{"formula": "fluorosilicate glass (SiOF) with 7 atomic percent fluorine (model composition Si₃₆F₈O₆₈)", "case": "reaction Si-F + HBr → Si-Br + HF of one molecule with one Si-F bond, scissile bond 1.58 Å, one site picked for a low-lying TS, Si reaction center bound to 1 F and 3 O, departing F bound to 1 Si", "xc": "r2SCAN on r2SCAN+rVV10 geometries", "remark": "the same calculation in r2SCAN+rVV10 missed its lab check on reaction energies; the glass is a bond-switching model", "E_products − E_reactants (free molecule and empty glass as reactants, byproduct removed to the gas phase) [eV]": 0.66}
{"formula": "amorphous SiC:H with a hydrogen content of 42 at.% (simulation cell Si₄₀C₄₄H₆₀)", "case": "reaction Si-H + H2 → Si-H + H2 of one molecule with one Si-H bond, scissile bond 1.47 Å, one site picked for a low-lying TS, Si reaction center bound to 1 H and 3 C, departing H bound to 1 Si", "xc": "rev-vdW-DF2 on r2SCAN+rVV10 geometries", "remark": "the same calculation in r2SCAN+rVV10 missed its lab check on reaction energies; the glass is a bond-switching model; an exchange, so it measures only a rearrangement of the glass", "E_products − E_reactants (free molecule and empty glass as reactants, byproduct removed to the gas phase) [eV]": 0.00}
{"formula": "elementary step SiCl₂CH₃* → SiClCH₃* + Cl* on the Si-terminated (011) surface of PtSi (axes b < a < c)", "xc": "RPBE//rev-vdW-DF2", "remark": "not checked against measurements", "reaction energy for separately adsorbed reactants and products [eV]": -0.05}
{"formula": "a-Si:H supercell of composition H₁₂Si₁₀₈ (hydrogen atomic fraction 10%)", "case": "reaction Si-H + HF → Si-F + H2 of one molecule with one Si-H bond, at one 1.49 Å bond picked for a low transition state, with the attacked Si bonded to H at 1.49, H at 1.49, Si at 2.30 and Si at 2.30 Å, and the leaving H to Si at 1.49 Å, the 2nd of 2 such", "xc": "rev-vdW-DF2 on r2SCAN+rVV10 geometries", "remark": "the same calculation in r2SCAN+rVV10 missed its lab check on reaction energies; a learned potential made the glass; some cells of the glass have a lower form", "E_products − E_reactants (free molecule and empty glass as reactants, byproduct removed to the gas phase) [eV]": -0.94}
{"formula": "reaction AlH(hfac)* → Al(hfac)* + H* on Ru(0001)", "case": "hfac: hexafluoroacetylacetonate", "xc": "rev-vdW-DF2", "remark": "this method puts whole depositions too far uphill", "reaction energy for separately adsorbed reactants and products [eV]": -0.27}
{"formula": "CH₃CCC(CH₃)O(ads) → CH₃CCCCH₃(ads) + O(ads) on NiAl(110) with mixed Al/Ni termination", "xc": "RPBE//rev-vdW-DF2", "remark": "not checked against measurements", "reaction energy for separately adsorbed reactants and products [eV]": -0.05}
{"formula": "reaction Ru(Me-amd)2(CO)* → Ru(Me-amd)2* + CO* on Al-terminated RuAl(100)", "case": "Me-amd: N,N'-dimethylacetamidinate", "xc": "RPBE//rev-vdW-DF2", "remark": "this method puts whole depositions too far uphill", "reaction energy for separately adsorbed reactants and products [eV]": 1.45}
{"formula": "H loss from adsorbed SiH₃N(C(CH₃)(NCH(CH₃)₂))(CH(CH₃)₂) to give SiH₂N(C(CH₃)(NCH(CH₃)₂))(CH(CH₃)₂)* and H* on the Si termination of NiSi₂(111)", "xc": "rev-vdW-DF2", "remark": "not checked against measurements", "reaction energy for separately adsorbed reactants and products [eV]": -1.10}
{"formula": "surface reaction Al(C₂H₅)(acac)(ads) → Al(C₂H₅)(ads) + acac(ads) on Al/Co-terminated CoAl(110)", "case": "acac: acetylacetonate", "xc": "optB88-vdW//rev-vdW-DF2", "remark": "this method puts whole depositions too far uphill; the program warned about an electronic state", "reaction energy for separately adsorbed reactants and products [eV]": 0.66}
{"formula": "elementary step SiH(CH₃)₂* + * → SiHCH₃* + CH₃* on W(110)", "xc": "r2SCAN+rVV10//rev-vdW-DF2", "remark": "not checked against measurements", "reaction energy for separately adsorbed reactants and products [eV]": -0.92}
{"formula": "CH₄(ads) → CH₃(ads) + H(ads) on Al₃Sc(111) with mixed Al/Sc termination", "xc": "r2SCAN+rVV10//rev-vdW-DF2", "remark": "not checked against measurements", "reaction energy for separately adsorbed reactants and products [eV]": -0.02}
{"formula": "otherwise clean Ge(001)-2×1 with one B atom as the first atom's dimer partner", "case": "reaction H* + H* → H2(g) (recombinative desorption) at neighbouring atoms of two dimers in one row (Ge-H and Ge-H), slab model with a 2.56 nm² lateral cell", "xc": "RPBE//r2SCAN+rVV10", "remark": "not checked against measurements", "net reaction energy to the desorbed, separated products [eV]": 0.56, "reaction energy with products still adsorbed [eV]": 0.58, "desorption energy of the volatile product [eV]": -0.02}